PBEsol on HSE06 geometries predicts that the $\mathrm{Zr_{Al}}$–$\mathrm{Ga_{Al}}$ complex in aluminium nitride (charge 0, spin 1/2, about Cs symmetry, nucleus: Al with 4 N at 1.87 to 1.92 Å, 3.0 Å from the atom with the most spin) has a quadrupole coupling eQVzz/h of ²⁷Al of -2.61 MHz and a net spin on the atom (in its Voronoi cell) of 0.016 electrons.
PBEsol on HSE06 geometries gives C on Al's site next to Zr on Al's site in α-Al2O3 (R-3c) (charge +1, spin 1/2, about C3 symmetry, nucleus: Al with 6 O at 1.77 to 2.21 Å, 3.0 Å from the atom with the most spin, mean of 3 alike) (remark: this charge is never the stable one; the sign means little, as η is near 1) a quadrupole coupling eQVzz/h of ²⁷Al of -7.01 MHz.